A vacancy–F defect pair (v(Ga)–F(N)) in wurtzite GaN (defect charge 0, electron spin 1/2, point symmetry ~C1) was studied in r2SCAN on HSE06 geometries, where its summed spin population Σρ(F) equals 0.00 electrons, its summed spin population Σρ(Ga) equals -0.02 electrons and its summed spin population Σρ(N) equals 1.02 electrons.

Within r2SCAN on HSE06 geometries, a F–Zn defect pair (Fᵢ–Zn(Si)) in diamond cubic Si (charge state 0, total spin 1/2, point group approx. Cs) is found to have a summed spin population Σρ(F) of 0.02 electrons, a summed spin population Σρ(Si) of 0.87 electrons and a summed spin population Σρ(Zn) of 0.12 electrons.